{"formula": "bare C54-TiSi2(001)", "case": "reaction [C4H9S]* + Hf(NMe2)4 → NMe2* + [C4H9S]Hf(NMe2)3 (Hf(NMe2)4 = tetrakis(dimethylamido)hafnium) at a full inhibitor layer of butanethiol (bound by BuSH → C4H9S* + H*; 5.1 per nm²), 1.57 nm² cell, gas at 10 Pa", "xc": "transition-state theory on r2SCAN+rVV10", "remark": "not checked against measurements; from a constrained structure, not a true saddle; the slab has a lower form; with estimated vibrations", "log10 of the forward prefactor in s⁻¹ at 250 °C, with the adsorbed state as the initial state": 8.1, "log10 of the rate constant from the adsorbed state in s⁻¹ at 250 °C": -34.1}